Calculated properties

| formula | symmetry | theory | calculated band gap [eV] |
|---|---|---|---|
| SnPd2Li | Fm-3m | PBEsol | 0.00 |